Computed values

- uncoated MgO(100) substrate, ordered monolayer of the phosphonic acid C6H7O3P (R-PO(OH)2 → RPO3H* + H*, R = phenyl, H* on a surface anion), 2-molecule cell, 3.79 molecules/nm²: BEEF-vdW on rev-vdW-DF2 geometries (remark: this kind of calculation missed its lab check; such changes were mostly too negative; protons moved, so the layer isn't quite the equation's product; the molecules pull a cation off the surface, and may etch it) coating-induced work function change Δφ from the vacuum level shift under flat-band conditions -0.61 eV
- bare m-HfO$_2$(001) surface, ordered monolayer of the phosphonic acid C6H6F9O3P (R-PO(OH)2 → RPO3H* + H*, R = 1H,1H,2H,2H-perfluorohexyl, H* on a surface anion), 1-molecule cell, 1.9 molecules/nm²: r²SCAN+rVV10 on rev-vdW-DF2 geometries (remark: this kind of calculation missed its lab check; such changes were mostly too negative; the surface may rebuild to a lower form; protons moved, so the layer isn't quite the equation's product; includes a rearrangement of the surface) coating-induced work function change Δφ from the vacuum level shift under flat-band conditions -1.02 eV
- Al(111) (clean surface), ordered monolayer of the sulfonic acid C8H18O3S (R-SO3H → RSO3* + ½ H2, R = octyl), 2-molecule cell, 4.15 molecules/nm²: r²SCAN+rVV10 on rev-vdW-DF2 geometries (remark: this kind of calculation missed its lab check; such changes were mostly too negative; a thicker slab binds a little more weakly) work-function modification Δϕ due to the coating -0.93 eV
- Ta(110) (clean surface), ordered monolayer of the alkyne C6H10 (R-C≡CH → RCC* + ½ H2, R = butyl), 2-molecule cell, 3.72 molecules/nm²: optB88-vdW on rev-vdW-DF2 geometries (remark: this kind of calculation missed its lab check; such changes were mostly too negative; noisy by about 0.05 eV) work-function modification Δϕ due to the coating -0.87 eV
- bare Mo(110), ordered monolayer of the alcohol C4H10O (R-OH → RO* + ½ H2, R = butyl), 4.77 molecules per nm², 1 per cell: r²SCAN+rVV10 on rev-vdW-DF2 geometries (remark: this kind of calculation missed its lab check; such changes were mostly too negative) work-function modification Δϕ due to the coating -2.19 eV
- uncoated AlN(10$\bar{1}$0) substrate, ordered monolayer of the carboxylic acid C12H22O2 (R-COOH → RCOO* + H*, R = undec-10-enyl, H* on a surface anion), 1-molecule cell, 3.24 molecules/nm²: optB88-vdW on rev-vdW-DF2 geometries (remark: this kind of calculation missed its lab check; such changes were mostly too negative) coating-induced work function change Δφ from the vacuum level shift under flat-band conditions -1.27 eV
- clean rutile TiO$_2$(110) slab, ordered monolayer of the alcohol C8H18O (R-OH → RO* + H*, R = octyl, H* on a surface anion), 1-molecule cell, 2.61 molecules/nm²: BEEF-vdW on rev-vdW-DF2 geometries (remark: this kind of calculation missed its lab check; sensitive to the slab's thickness; such changes were mostly too negative) coating-induced work function change Δφ from the vacuum level shift under flat-band conditions -1.28 eV
- Ir(111) (clean surface), ordered monolayer of the phosphonic acid C11H23O3P (R-PO(OH)2 → RPO3H* + ½ H2, R = undec-10-enyl), 2-molecule cell, 4.49 molecules/nm²: rev-vdW-DF2 (remark: this kind of calculation missed its lab check; such changes were mostly too negative) work-function modification Δϕ due to the coating -2.37 eV
- Nb(110) (clean surface), ordered monolayer of the thiol C18H38S (R-SH → RS* + ½ H2, R = octadecyl), 2-molecule cell, 5.21 molecules/nm²: r²SCAN+rVV10 on rev-vdW-DF2 geometries (remark: this kind of calculation missed its lab check; such changes were mostly too negative) work-function modification Δϕ due to the coating -2.44 eV
- Re(0001) (clean surface), ordered monolayer of the carboxylic acid C7H6O2 (R-COOH → RCOO* + ½ H2, R = phenyl), 2-molecule cell, 4.36 molecules/nm²: optB88-vdW on rev-vdW-DF2 geometries (remark: this kind of calculation missed its lab check; such changes were mostly too negative; noisy by about 0.05 eV; a ring has leant over, and binds through its carbons) work-function modification Δϕ due to the coating -1.41 eV
- uncoated NiAl(110) substrate, ordered monolayer of the phosphonic acid C10H6F17O3P (R-PO(OH)2 → RPO3H* + ½ H2, R = 1H,1H,2H,2H-perfluorodecyl), 2-molecule cell, 3.46 molecules/nm²: optB88-vdW on rev-vdW-DF2 geometries (remark: this kind of calculation missed its lab check; such changes were mostly too negative; noisy by about 0.05 eV) work-function modification Δϕ due to the coating -0.42 eV
- Ti(0001) (clean surface), ordered monolayer of the thiol C4H10S (R-SH → RS* + ½ H2, R = butyl), 2-molecule cell, 5.39 molecules/nm²: rev-vdW-DF2 (remark: this kind of calculation missed its lab check; r2SCAN+rVV10's magnetism here may be an artefact; such changes were mostly too negative; without spin, though the layer may be magnetic) work-function modification Δϕ due to the coating -2.11 eV
- uncoated RuAl(110) substrate, ordered monolayer of the phosphonic acid C10H6F17O3P (R-PO(OH)2 → RPO3H* + ½ H2, R = 1H,1H,2H,2H-perfluorodecyl), 2-molecule cell, 3.19 molecules/nm²: BEEF-vdW on rev-vdW-DF2 geometries (remark: this kind of calculation missed its lab check; r2SCAN+rVV10's magnetism here may be an artefact; such changes were mostly too negative) work-function modification Δϕ due to the coating 0.02 eV
- bare α-Al2O3(1-102), ordered monolayer of the alcohol C8H18O (R-OH → RO* + H*, R = octyl, H* on a surface anion), 2.74 molecules per nm², 2 per cell: BEEF-vdW on rev-vdW-DF2 geometries (remark: this kind of calculation missed its lab check; such changes were mostly too negative) coating-induced work function change Δφ from the vacuum level shift under flat-band conditions -0.46 eV
- bare tetragonal SrTiO3(001), TiO2-ended, ordered monolayer of the thiol C4H10S (R-SH → RS* + H*, R = butyl, H* on a surface anion), 1-molecule cell, 3.3 molecules/nm²: optB88-vdW on rev-vdW-DF2 geometries (remark: this kind of calculation missed its lab check; such changes were mostly too negative) coating-induced work function change Δφ from the vacuum level shift under flat-band conditions 0.27 eV
- α-quartz SiO2(10-10) with 7.6 vicinal silanols per nm², ordered monolayer of the silanetriol C10H7F17O3Si (O-H* + R-Si(OH)3 → O-Si(OH)2R* + H2O, R = 1H,1H,2H,2H-perfluorodecyl), 1-molecule cell, 3.82 molecules/nm²: optB88-vdW on rev-vdW-DF2 geometries (remark: this kind of calculation missed its lab check; such changes were mostly too negative; the silanes aren't cross-linked) coating-induced work function change Δφ from the vacuum level shift under flat-band conditions 2.07 eV